1. gas-phase ionizing electron–AlCl2(OSiH3) collision yielding AlCl2 + SiH3O⁺ + 2e (fragment ion rearranged): r2SCAN-D4//ωB97X-D3(BJ) (remark: not checked against measurements) reaction threshold energy from thermochemistry at 0 K 11.81 eV
2. gas-phase ion-pair production with cation rearrangement (e⁻ + C2F5CH2OH → CF3CFCH2OH⁺ + F⁻ + e⁻), parent molecule: 2,2,3,3,3-pentafluoro-1-propanol: r2SCAN-D4//ωB97X-D3(BJ) (remark: not checked against measurements) reaction threshold energy from thermochemistry at 0 K 9.96 eV
3. gas-phase dissociative ionization e⁻ + AsH2Ph → AsH2⁺ + Ph + 2 e⁻: ωB97M-V//ωB97X-D3(BJ) (remark: not checked against measurements) reaction threshold energy from thermochemistry at 0 K 12.41 eV
4. dissociative ionization of gas-phase CoCl2(NH2) by electron impact to give CoCl(NH2)⁺ + Cl + 2e⁻: CCSD(T)//ωB97X-D3(BJ) (remark: not checked against measurements; a ground state's spin is unsure) reaction threshold energy from thermochemistry at 0 K 11.54 eV
5. gas-phase dissociative electron attachment e⁻ + GeMe3(OH) → GeMe3 + OH⁻: B2GP-PLYP-D3(BJ)//ωB97X-D3(BJ) (remark: not checked against measurements) reaction threshold energy from thermochemistry at 0 K 2.83 eV
6. gas-phase ion-pair formation e⁻ + HfBr(NMe2) → Hf(NMe2)⁺ + Br⁻ + e⁻: B2GP-PLYP-D3(BJ)//ωB97X-D3(BJ) (remark: not checked against measurements; the spin-orbit correction may lower a closed shell slightly too much) reaction threshold energy from thermochemistry at 0 K 7.21 eV
7. electron-induced heterolytic cleavage WSCl4 → WSCl3⁺ + Cl⁻ in the gas phase: CCSD(T)//ωB97X-D3(BJ) (remark: not checked against measurements; some of this molecule's thresholds have a large triples correction) reaction threshold energy from thermochemistry at 0 K 7.03 eV
8. gas-phase ion-pair formation e⁻ + GaH2(NEt2) → GaH2⁻ + NEt2⁺ (rearranged) + e⁻: CCSD(T)//ωB97X-D3(BJ) (remark: not checked against measurements) reaction threshold energy from thermochemistry at 0 K 7.46 eV